Calculated properties

Formula & Space group & Case & Method & Remark & Result & observed \\
\hline
rock-salt hafnium nitride & - & +0.75% biaxial strain in the (001) plane & MACE-MPA-0 (machine-learned potential) & without LO-TO splitting & top zone-centre optical mode 399 cm-1 & - \\
potassium fluoride & Fm$\bar{3}$m & at 2.5 GPa & r2SCAN & - & computed band-gap energy 7.2 eV & KF (rocksalt, Fm-3m) at ambient pressure: band gap = 10.7 eV \\
ZnMgAs$_{2}$O$_{7}$ & C2 & - & PBEsol & - & volume per atom 12 Å³/atom & - \\
CdCa$_{3}$O$_{4}$ & Cmmm & -0.5% uniaxial strain along [100] & PBEsol & - & strain energy per atom 0.219 meV per atom; uniaxial tensile stress (negative in compression) -0.866 GPa & - \\